DFT results

[GW (G0W0@PBEsol)] BiP3 [R3]: computed minimum direct energy gap = 0.988 eV
[DFT-PBEsol] NbVW [I4mm], on the lattice of VCrW: mean density of states in a window of roughly ±0.2 eV centred on EF = 0.746 states/eV per atom, average Fermi velocity = 6.005 10⁵ m/s
[WC] Sr2Ag2AsPO8 [Amm2]: conduction-band effective mass = 0.38 m_e
[vdW-DF2] CaF2-type nickel disilicide, +1% uniaxial strain along [110]: mean density of states in a window of roughly ±0.2 eV centred on EF = 0.330 states/eV per atom, average Fermi velocity = 7.331 10⁵ m/s, elastic strain energy = 0.407 meV/atom, stress along the uniaxial loading direction (positive for tension) = 0.981 GPa
[DFT-r2SCAN] SrFeRhP2 [I-4m2]: mean density of states in a window of roughly ±0.4 eV centred on EF = 0.397 states/eV per atom, largest normal-mode wavenumber at the simulation cell's Brillouin-zone center = 431.7 1/cm
[DFT-PBEsol] BiSb7 [R3m]: bulk modulus K = 43 GPa
[DFT-PBEsol] HfZr3Pd2 [P4mm]: mean density of states in a window of roughly ±0.2 eV centred on EF = 0.666 states/eV per atom, Hill shear modulus = 52.36 GPa, Young's modulus E in the Hill approximation = 139.5 GPa, stiffness matrix element C11 = 214.7 GPa, stiffness matrix element C12 = 98.14 GPa, stiffness matrix element C13 = 116.0 GPa
[MS0] Cd4SnS5 [I4/mmm], at 0.5 GPa: average volume per atom = 21.1 A^3/atom
[HLE17] Cu3Au-type MnPt3, -0.8% biaxial strain in the (110) plane: mean density of states in a window of roughly ±0.2 eV centred on EF = 0.849 states/eV per atom, average Fermi velocity = 4.149 10⁵ m/s, spin polarisation in the vicinity of the Fermi level = -10.70 %, maximum local spin moment = 4.301 μ_B [experimental value: unstrained MnPt3 (Cu3Au type, Pm-3m): ordered moment 3.6 μB (for Mn, 77 K, neutron diffraction and magnetization)]
[MACE-MPA-0 (machine-learned potential)] barium silicide [P4332], +2% biaxial strain in the (111) plane, other dimensions held: lowest q = 0 optical phonon frequency ν_opt (minus sign if imaginary) = 60.65 1/cm
[SOGGA] CuGaAl [P4/nmm]: computed bandgap = 0.00 eV
[DFT-r2SCAN] BeCN2 [I-42d]: mean clamped-ion dielectric constant = 3.510, directionally averaged long-wavelength refractive index = 1.873, double refraction (ne − no) = 0.489
[HSE06+D3] ScInS3 [P21/m], +1.5% uniaxial strain along [010], other dimensions held: lowest q = 0 optical phonon frequency ν_opt (minus sign if imaginary) = 30.23 1/cm
[DFT (LDA)] tetragonal potassium azide, -2% uniaxial strain along [100]: computed bandgap = 3.93 eV
[DFT-PBEsol] Sn3Si4C3 [R3m], +2% biaxial strain in the (0001) plane: average volume per atom = 18.0 A^3/atom
[PBEsol+D3] InNH2 [R3m]: average volume per atom = 12.3 A^3/atom